First-principles data

With DFT-HSE06, we obtain for Ag2ScGaS4 (silver scandium gallium sulfide) in I-4 a calculated energy gap of 2.97 eV.
Calculations on RhP3O9 in Cc with r²SCAN + SOC yield a spin splitting ΔEVB of 0.00 meV and a conduction-electron spin splitting of 1 meV.
Calculations on DyFeGe2 in P21/m with DFT-r2SCAN yield a germanium 4p occupation number per atom of 2.9 and a barycentre of the filled part of the Ge 4p band referenced to the Fermi energy of -3.46 eV.
With DFT-HSE06, we obtain for Sr13Mn8O30 (strontium manganese oxide) in P-1 a calculated minimum direct band gap of 1.51 eV.
With DFT-r2SCAN, we obtain for intermetallic Rh8Pd in I4/mmm a rhodium 4d occupation number per atom of 8.1, a barycentre of the filled part of the Rh 4d band referenced to the Fermi energy of -3.10 eV, a palladium 4d occupation number per atom of 9.1 and a barycentre of the filled part of the Pd 4d band referenced to the Fermi energy of -3.54 eV.
With DFT-r2SCAN, we obtain for SrGe3S4 in Pm a bulk modulus −V(∂P/∂V) of 39.1 GPa.
Calculations on CePd2Zn3 in P6/mmm with DFT-r2SCAN yield a V/N of 17.7 Å³ per atom.
Calculations on intermetallic Mn2Pt3Zn in P4/mmm with DFT-r2SCAN yield an average net Bader charge per Mn atom of 0.97 e, an average net Bader charge per Pt atom of -0.86 e and an average net Bader charge per Zn atom of 0.63 e.